[LAK with a full core hole on r2SCAN geometries] underdense amorphous InGaZnO₄ of density 5.24 g/cm³, O atom (neighbours In at 2.12 Å (which has 6 O), In at 2.14 Å (5 O), In at 2.15 Å (6 O)), quenched sample no. 8, free of defects, convolved with a 1 eV broadening function, energies calibrated on the observed peak of ZnO (remark: not checked against measurements; a learned potential made the glass): cross section at the 1st of 2 maxima in the O K-edge NEXAFS spectrum = 0.87 Mb, O K-edge absorption cross section at the 2nd of 2 peaks = 0.94 Mb